Crystal	Space group	Case	Method	Work function [eV]
Lu3Os4Si13(110)	#223	-	r²SCAN	4.3
AgO2Pt(101)	#10	-	r²SCAN	5.1
Fe6Si2B	P-62m	(10-10) surface	r²SCAN	4.7
Pd5Ti3(112)	#123	-	r²SCAN	4.0
TiV5(101)	#12	-	r²SCAN	3.7
Co4Ga3Ge(211)	#229	-	r²SCAN	4.6
Au4MgPd(010)	#12	-	r²SCAN	4.9
Y3Ag	Pnma	(021) surface	r²SCAN	3.3
Co3Sn2S2	R-3m	(0001) surface	r²SCAN	4.9
antiperovskite CCo3Sn(310)	-	-	r²SCAN	4.6
SrAuGa	Imm2	(010) surface	r²SCAN	2.3
Cu2ScSi2(103)	#139	-	r²SCAN	4.5
Cu3In(10-10)	#194	-	r²SCAN	4.3
CRe2(10-10)	#194	-	r²SCAN	5.1
FeGaGe(001)	#70	-	r²SCAN	4.7
BMnSi(101)	#11	-	r²SCAN	4.8
Fe2CoSn	F-43m	(110) surface	r²SCAN	4.5
Co2FeMn(111)	#123	-	r²SCAN	4.7
Co3Ga2Ge2	Immm	(101) surface	r²SCAN	4.8
MoPRh(112)	#62	-	r²SCAN	4.6
GaNi2(21-31)	#194	spin-paired calculation	r²SCAN	4.7
CdPb3Zr5(11-20)	#193	-	r²SCAN	3.9
SrAg2Ge2	I4/mmm	(101) surface	r²SCAN	2.6
Fe7Mn2(01-13)	#164	-	r²SCAN	3.9